crystal  space group  system  theory  remark  result
BiLu5Te4  Immm, No. 71  on the lattice of Lu5BiSe4  r²SCAN+SOC  doubtful  electronic density of states near the Fermi level (within about 0.2 eV) 0.374 states/eV per atom
SnCoAu2  F-43m, No. 216  -  PBEsol  -  electronic density of states near the Fermi level (within about 0.2 eV) 0.833 states/eV per atom; ⟨v_F⟩ 3.632 10⁵ m/s; spin polarization P close to the Fermi level -48.66 %; largest local spin magnetic moment μ_spin 1.279 Bohr magnetons
Sn4CuLiNbHf  Pmm2, No. 25  -  optB86b-vdW  -  electronic density of states near the Fermi level (within about 0.2 eV) 0.265 states/eV per atom
ZnNiZrSi2  I-4m2, No. 119  -  AM05  -  electronic density of states near the Fermi level (within about 0.2 eV) 0.259 states/eV per atom
Al5Co4Ta  P4/mmm, No. 123  -  r2SCAN  -  electronic density of states near the Fermi level (within about 0.2 eV) 0.398 states/eV per atom; arithmetic mean of the Voigt and Reuss shear moduli 125.7 GPa; Young's modulus E in the Hill approximation 308.9 GPa; C11 347.4 GPa; C12 106.2 GPa; C13 127.3 GPa
Ga2CoHf6  P-62m, No. 189  at 8 GPa  TPSS  -  electronic density of states near the Fermi level (within about 0.2 eV) 1.055 states/eV per atom
Mo4W2Nb  C2/m, No. 12  -0.8% uniaxial strain along [001]  r2SCAN  -  electronic density of states near the Fermi level (within about 0.2 eV) 0.449 states/eV per atom; stress along the uniaxial loading direction (positive for tension) -2.455 GPa
Al5AgMoNb  Pmm2, No. 25  -  r²SCAN+SOC  -  electronic density of states near the Fermi level (within about 0.2 eV) 0.311 states/eV per atom
Ni2PtCoSi4  I4mm, No. 107  +1.2% biaxial strain in the (001) plane  r²SCAN+rVV10+SOC  -  electronic density of states near the Fermi level (within about 0.2 eV) 0.293 states/eV per atom; energy relative to the unstrained structure 3.296 meV/atom; mean in-plane stress σ_∥ (positive = tensile) 3.646 GPa
ordered Sn0.6Si0.4  R-3m, No. 166  -1% biaxial strain in the (0001) plane  vdW-DF-C09  -  electronic density of states near the Fermi level (within about 0.2 eV) 0.066 states/eV per atom; energy relative to the unstrained structure 2.180 meV/atom; mean in-plane stress σ_∥ (positive = tensile) -1.182 GPa
TiWB2  Amm2  -  r2SCAN  -  electronic density of states near the Fermi level (within about 0.2 eV) 0.197 states/eV per atom
AlZnY  P63/mmc, No. 194  -  N12-SX  doubtful: the average over energy may be far from the value at the Fermi level itself, and can even change the other way  electronic density of states near the Fermi level (within about 0.2 eV) 0.409 states/eV per atom
NiO2 (nickel dioxide)  P42/mnm, No. 136  -  rVV10+SOC  -  electronic density of states near the Fermi level (within about 0.2 eV) 0.863 states/eV per atom; largest local spin magnetic moment μ_spin 0.185 Bohr magnetons; max. abs. orbital moment on a single atom 0.008 Bohr magnetons
Bi2Mn6P  P-62m, No. 189  spins alternating (0001) planes  r²SCAN-L  -  electronic density of states near the Fermi level (within about 0.2 eV) 0.913 states/eV per atom; spin polarization P close to the Fermi level -27.25 %; largest local spin magnetic moment μ_spin 3.497 Bohr magnetons
CSi7  P-4m2, No. 115  -  r2SCAN  -  electronic density of states near the Fermi level (within about 0.2 eV) 0.023 states/eV per atom
Sn2TaSSe5  P3m1, No. 156  -0.75% biaxial strain in the (0001) plane  rev-vdW-DF2  -  electronic density of states near the Fermi level (within about 0.2 eV) 0.276 states/eV per atom; energy relative to the unstrained structure 1.170 meV/atom; mean in-plane stress σ_∥ (positive = tensile) -1.047 GPa
Pd3Rh2  R-3m, No. 166  -  rSCAN  -  electronic density of states near the Fermi level (within about 0.2 eV) 1.698 states/eV per atom
SnTi3  Pm-3m, No. 221  +0.8% biaxial strain in the (001) plane  WC  doubtful: the average over energy may be far from the value at the Fermi level itself, and can even change the other way  electronic density of states near the Fermi level (within about 0.2 eV) 1.493 states/eV per atom
In2CaAs  P4/mmm, No. 123  -  AM05  -  electronic density of states near the Fermi level (within about 0.2 eV) 0.390 states/eV per atom; ⟨v_F⟩ 7.966 10⁵ m/s
ZnCuRuMg  Pmmm, No. 47  -  vdW-DF2  -  electronic density of states near the Fermi level (within about 0.2 eV) 0.448 states/eV per atom; ⟨v_F⟩ 4.077 10⁵ m/s
Re3S5Se  P3m1, No. 156  -  r²SCAN+rVV10  -  electronic density of states near the Fermi level (within about 0.2 eV) 0.887 states/eV per atom
RuZrTi2N4  P-6m2, No. 187  -  optB88-vdW  -  electronic density of states near the Fermi level (within about 0.2 eV) 0.691 states/eV per atom
YO3  Cmcm, No. 63  -  SG4  -  electronic density of states near the Fermi level (within about 0.2 eV) 0.159 states/eV per atom
infinite-layer CuSrO2  -  -2.4% biaxial strain in the (100) plane  HSE06  -  electronic density of states near the Fermi level (within about 0.2 eV) 0.141 states/eV per atom; energy relative to the unstrained structure 9.119 meV/atom; mean in-plane stress σ_∥ (positive = tensile) -5.038 GPa